| formula | symmetry | case | method | remark | maximum spin magnetic moment on a single atom [μB] |
|---|---|---|---|---|---|
| cotunnite-type MnF2 | Pnma | (001) surface, 10.3 Å film | HSE06 | not the ground state | 4.423 |
| V₃O₇ (trivanadium heptaoxide) | Pmmn, #59 | - | r²SCAN+D3(BJ) | - | 0.608 |
| SrLaNiO₄ | I4mm, #107 | (100)-oriented surface, film thickness 3.8 Å | r²SCAN | - | 0.864 |
| Cs₂FeH₄ | I4/mmm, #139 | - | HSE12s | - | 3.452 |
| K₄Re₂OCl₁₀ | Fmmm, #69 | - | MS1 | not the ground state | 0.821 |
| Sr₂CoReO₆ | P2₁/c, #14 | (010)-oriented surface, film thickness 8.3 Å | r²SCAN | not the ground state; doubtful | 2.534 |
| Cr₂MnZnF₈ | C2/m, #12 | (100)-oriented surface, film thickness 10.2 Å | HISS | not the ground state | 4.425 |
| MnS₂O₆F₂ (manganese(II) fluorosulfate) | P-3, #147 | neutral V_F defect, calculated in a cell of 33 atoms | r²SCAN+rVV10 | doubtful: the result may have an error that comes from the set-up or the analysis | 4.230 |